At the ωB97M-V/SMD//B3LYP-D4 level, F⁻-induced Si–O bond scission in the SiO2 model cluster Si(OH)2F-OSi(OH)3 in water (3 added explicit waters, c(etchant) = 1 mol/L, along the associative path) (remark: this method missed its lab check) shows a gas-phase electronic part of the Gibbs energy barrier at 25 °C of 47.2 kJ/mol, a continuum solvation part of the Gibbs energy barrier at 25 °C of 24.2 kJ/mol, a zero-point part of the Gibbs energy barrier at 25 °C of -6.1 kJ/mol, a thermal enthalpy part of the Gibbs energy barrier at 25 °C of -1.2 kJ/mol and an entropic (-TΔS) part of the Gibbs energy barrier at 25 °C of 1.2 kJ/mol.
According to r2SCAN+rVV10, BuSH adsorbed on Si(111), with one H on each top Si atom (molecular adsorption, coverage 0.87 nm⁻²) (remark: not checked against measurements) has an adsorption energy (negative if bound) of -0.33 eV.
At the DFT (r2SCAN) level, Mo on W's site in amorphous W64B20N16 (mean over sites) (remark: a learned potential made the glass) shows a Bader charge of Mo of 0.63 e, a Bader volume of Mo of 13.5 Å³, a magnetic moment of Mo of 0.0 μB and a distance from Mo to its nearest atom of 2.11 Å.
At the r2SCAN + a Boltzmann size-effect model level, ScRu3C in No. 221 (no grain boundaries, completely diffuse surface scattering, orientation average) (remark: not checked against measurements; its bulk resistivity comes from a calculation that missed its lab check) shows a thin-film resistivity at 295 K (5 nm thick) of 26.0 μΩ cm, a thin-film resistivity at 295 K (10 nm thick) of 19.7 μΩ cm, a thin-film resistivity at 295 K (20 nm thick) of 16.3 μΩ cm and a thin-film resistivity at 295 K (50 nm thick) of 14.2 μΩ cm.
According to rev-vdW-DF2//r2SCAN+rVV10, the removal of one surface atom as AlO(g) on initially unpassivated aluminum (111) surface with oxygen adsorbed to an areal density of 21.8 atoms/nm² (in-plane supercell area: 0.83 nm2) (remark: not checked against measurements; a rebuilt layer, which a real surface needn't reach; an upper bound) has a removal energy (at the easiest site found, with any ligands taken from the surface) of 7.59 eV.
At the CCSD(T)//ωB97X-D3(BJ) level, gaseous S(OH)2 (name: dihydroxosulfur) (remark: not checked against measurements) shows a vertical ionization energy of 9.39 eV and an adiabatic ionization energy of 8.88 eV.
At the DFT (r2SCAN) level, Mg at the Σ9 (114)[1-10] symmetric tilt grain boundary in bcc Mo (one solute atom per 0.84 nm²) (remark: not checked against measurements) shows a free-surface segregation energy from a substitutional site in bulk Mo (negative if bound) (solute left where the cleavage finds it) of -1.88 eV.
According to r2SCAN + T-matrix and Boltzmann transport, the B_As defect in AlAs (defects of charge -2 at 1 × 10²⁰ cm⁻³, no scattering by free electrons or holes) (remark: this method missed its lab check on dopants that give free carriers) has a lattice thermal conductivity at 300 K (with only the defect's mass change) of 58.2 W/(m K).
At the LAK level, a Ti vacancy in a stack of monoclinic HfO2(001) between Ti3AlC(001) electrodes (in the outermost electrode layer at interface 1, site coordinated by 4 Al, 1 C and 1 O, areal density 7.5×10¹³ cm⁻²) (remark: one site in one model; includes another atom's leaving its site; another form of the defect shifts it differently; only its sign was checked against measurements) shows a shift of the electron barrier (positive if the effective work function rises) of 0.02 eV.
At the rev-vdW-DF2 level, CH3C/IrAl(110) with mixed Al/Ir termination shows a net Bader charge on the adsorbate of -0.32 e, a work function change on adsorption (one adsorbate per 1.02 nm²) of -0.54 eV and a highest harmonic wavenumber of the adsorbate of 3003 cm-1.
According to harmonic transition-state theory on optB88-vdW//rev-vdW-DF2, the reaction Ir(CH2CHCH2)(CO)3* → Ir(CH2CHCH2)(CO)2* + CO* on Ir(111) (remark: the same calculation in rev-vdW-DF2 missed its lab check on barriers; it probably has a faster way to split) has a log10 of the backward rate constant in s⁻¹ (300 °C, per site at unit coverages) of 4.6 and a log10 of the reaction probability per collision from the gas (300 °C) of 0.0.
According to DFT (r2SCAN), La on Hf's site in monoclinic HfO2 in P21/c has a distance from the La atom to its nearest neighbour, O (charge +1) of 2.23 Å, a displacement of the La atom from the lattice site (charge +1) of 0.12 Å, a distance from the La atom to its nearest neighbour, O (charge 0) of 2.22 Å and a displacement of the La atom from the lattice site (charge 0) of 0.13 Å.
According to LAK on r2SCAN geometries, a Ga atom (with a share of the trapped electrons; neighbours O at 1.84, 1.89 and 1.92 Å; nearest metal In at 2.57 Å; 2.71 Å from the defect) at interstitial H (charge -1; as a hydroxyl; nearest metals In at 2.6 Å, Ga at 2.7 Å, In at 2.7 Å, In at 3.1 Å and Zn at 3.2 Å) in amorphous phase of In-Ga-Zn-O with 10:1:1 cation stoichiometry (remark: such values missed their lab check; a learned potential made the glass; metals trap two of the electrons, and in HSE06 such forms are almost never as stable as charge +1; includes a lasting rearrangement of the glass) has a quadrupole coupling C_Q of ⁷¹Ga of -20.1 MHz and a field-gradient asymmetry η of 0.61.
According to r2SCAN+rVV10, the reaction Hf(NMe2)4 → Hf(NMe2)3* + NMe2* (Hf(NMe2)4 = tetrakis(dimethylamido)hafnium) at a full inhibitor layer of diethyl sulfide (bound by Et2S → C2H5S* + C2H5*; 2.7 per nm²) on clean (110) facet of W (1.48 nm² periodic slab model) (remark: the inhibitors move aside, over an unknown barrier) has a reacting Hf-N distance at the transition state of 2.83 Å and a reacting N-W distance at the transition state of 2.22 Å.
At the r2SCAN+rVV10 level, one Xe atom in B- and P-doped silica glass with B:P:Si = 3:2:14 (simulated as Si28B6P4O75) (at the migration bottleneck of one glass model, inside a ring with 5 Si, 2 P and 7 O members, centred 0.87 Å from the nearest atom before gas insertion, tightest contact 2.87 Å from guest Xe to host O) (remark: the glass is a bond-switching model; bonds of the glass change; counted from a lower form of the glass) shows a length of the hop over the barrier of 8.7 Å, a largest net move of an atom of the glass in the hop over the barrier of 0.3 Å, a barrier of that single hop from its shallower side (at coarser settings) of 1.86 eV and a barrier of that single hop from its deeper side (at coarser settings) of 2.09 eV.
According to ωB97M-V//ωB97X-D3(BJ), gaseous HfMe3 (name: trimethylhafnium) (remark: not checked against measurements) has a vertical ionization energy of 6.52 eV, an adiabatic ionization energy of 6.19 eV, a vertical electron affinity of 0.32 eV, an adiabatic electron affinity of 0.42 eV and an anion vertical detachment energy of 0.43 eV.
At the ωB97M-V//ωB97X-D3(BJ) level, the gas-phase dissociation InBr3(NHMe2) → InBr2(NHMe2) + Br (remark: not checked against measurements) shows a bond dissociation energy at 0 K of 3.48 eV.
According to DD-RSH-CAM, the N_As defect in GaAs has an only stable charge of 0.00 e.
According to DFT-PBEsol, Pca2₁ Hf0.5Zr0.5O2 with 12.5% Nd on cation sites, compensated by vacancies on 3.12% of O sites (zero stress, one Hf14Zr14Nd4O62 special quasirandom structure (SQS)) has a mean static permittivity (at fixed strain) of 26.2, a static permittivity along the long axis a (at fixed strain) of 22.5, a static permittivity along b (at fixed strain) of 26.8 and a static permittivity along the polar axis c (at fixed strain) of 29.2.
At the r2SCAN on r2SCAN+rVV10 geometries level, a surface N atom (bonded to 3 Si, and to Ru of the adsorbate; 1.1 Å below the adsorbate-free surface's top heavy atom) beside the adsorbed product of the step N-H* + Ru(EtCp)2 → N-Ru(EtCp)* + EtCpH on (0001) surface of β-Si3N4 with NH2 and NH coverages of 6.0 and 6.0 nm⁻² (adsorbed at an areal density of 0.67/nm²) (remark: the product may have lower forms) shows a Bader charge of N (ground state) of -2.24 e and a Bader charge of N (with the core hole, counting its charge) of -1.71 e.
At the LAK on r2SCAN geometries level, 7.6×10²⁰ cm⁻³ Ga-doped SiC (polytype 3C, F-43m, C-site dopant fraction 1.56%) (neutral dopants in a periodic supercell, undoped r2SCAN lattice parameters, without SOC) (remark: not checked against measurements) shows a shift on doping of the lowest level into which the conduction band edge splits (minority spin) of -0.093 eV, a spectral weight of the lowest level into which the conduction band edge splits (minority spin) of 32 %, a shift on doping of the second-lowest level into which the conduction band edge splits (minority spin) of 0.054 eV and a spectral weight of the second-lowest level into which the conduction band edge splits (minority spin) of 66 %.
At the DFT-PBEsol level, Co in No. 194 ([0001] compression with full transverse and shear relaxation) shows a Young's modulus (at small strain) of 414 GPa.
According to ωB97M-V/SMD//B3LYP-D4 with 12 explicit outer waters, the aqueous equilibrium [Al(H2O)6]³⁺ + C4H4O6²⁻ ⇌ [Al(C4H4O6)(H2O)4]⁺ + 2 H2O (ligand, in any protonation state: L-tartrate) (remark: this method missed its lab check; the method's mean absolute error on like measurements is 1.8 log units) has a log10 of the binding constant at 25 °C of 7.0 and a standard Gibbs energy of reaction at 25 °C of -40.0 kJ/mol.
At the r2SCAN + SOC + Boltzmann transport level, Ti2InC in No. 194 (remark: the same calculation in r2SCAN missed its lab check) shows a phonon-limited resistivity at 673 K (along a) of 23.2 μΩ cm, a phonon-limited resistivity at 673 K (along c) of 114 μΩ cm and a phonon-limited resistivity at 673 K (averaged over directions) of 31.6 μΩ cm.
According to ωB97M-V//ωB97X-D3(BJ), gaseous InMe2(NH3) (name: amminedimethylindium) has a In 5p share of the orbital emptied by vertical ionization of 42 %, a In 5s share of the orbital emptied by vertical ionization of 26 %, a C 2p share of the orbital emptied by vertical ionization of 16 %, a H 1s share of the orbital emptied by vertical ionization of 5 %, a share of the orbital emptied by vertical ionization that lies outside the free atoms' occupied shells of 8 % and a root-mean-square radius of the orbital emptied by vertical ionization of 2.0 Å.
At the scalar-relativistic ωB97M-V level, an isolated pair of neutral Al and La atoms (lowest electronic state found, head-on collision, by centre-of-mass energy) (remark: not checked against measurements) shows a distance of closest approach (at 1 eV) of 2.058 Å, a distance of closest approach (at 3 eV) of 1.913 Å, a distance of closest approach (at 10 eV) of 1.675 Å, a distance of closest approach (at 30 eV) of 1.415 Å, a distance of closest approach (at 100 eV) of 1.090 Å and a distance of closest approach (at 300 eV) of 0.795 Å.
According to r2SCAN-D4//PBE0-D3(BJ), the gas-phase reaction Nb(NtBu)(OtBu)3 → Nb(NtBu)(OH)(OtBu)2 + Me2C=CH2 (remark: not checked against measurements) has a reaction enthalpy at 298 K of 78.8 kJ/mol.
At the ωB97M-V/SMD//B3LYP-D4 with 12 explicit outer waters level, H⁺ dissociation from C5H10NO4⁺ (the conjugate acid of C5H9NO4) in aqueous medium (ligand, in any protonation state: L-glutamate) (remark: the method's mean absolute error on like measurements is 1.1 log units) shows a pKa at 25 °C of 1.6 and a standard Gibbs energy of reaction at 25 °C of 8.9 kJ/mol.
At the LAK on r2SCAN geometries level, an O atom (neighbours Ga at 1.82 Å (which has 4 O), Zn at 1.89 Å (3 O), In at 2.23 Å (6 O); 2.67 Å from the defect) at an O vacancy (charge 0; the missing O was bonded to 1 Ga and 2 Zn; nearest metals Zn at 1.5 Å, Ga at 1.7 Å, Zn at 1.9 Å, Zn at 3.2 Å and Zn at 3.5 Å) in amorphous InGaZnO4 quenched at 3 K/ps (remark: such values missed their lab check; a learned potential made the glass) shows a quadrupole coupling C_Q of ¹⁷O of 4.79 MHz and a field-gradient asymmetry η of 0.52.
At the LC-ωPBE-D3(BJ)/SMD//B3LYP-D4 level, the aqueous-phase conversion of CH3COOH and W(O)2(OH)(OW(O)2(OH)) to W(O)2(OH)(OC(O)(CH3)) and W(O)2(OH)2 (purely implicit solvation in pure water, undissociated molecules at 1 M) (remark: checked against only a few measurements) shows a Gibbs energy of reaction at 25 °C of 36.2 kJ/mol.
At the hybrid DFT (HSE06) level, Al,Ta-codoped polar orthorhombic Hf0.5Zr0.5O2 (Pca2₁) with 6.25% Al and 6.25% Ta on the cation sites (zero stress, one Hf14Zr14Al2Ta2O64 special quasirandom structure (SQS)) (remark: not checked against measurements) shows a Hill bulk modulus of 184 GPa and a Hill shear modulus of 100 GPa.
According to HSE06 on r2SCAN geometries, the O atom (of those within 4 Å) whose 1s level changes most at an O vacancy holding two H (charge 0) in amorphous In-Zn oxide (In:Zn = 1:3) (remark: such values missed their lab check; a learned potential made the glass; some sites include a lasting rearrangement of the glass) has a size of the quadrupole coupling C_Q of ¹⁷O (mean over 4 sites) of 4.45 MHz, a size of the quadrupole coupling C_Q of ¹⁷O (lowest of 4 sites) of 3.56 MHz, a size of the quadrupole coupling C_Q of ¹⁷O (highest of 4 sites) of 5.14 MHz and a scatter (1σ) of the size of the quadrupole coupling C_Q of ¹⁷O (over 4 sites) of 0.73 MHz.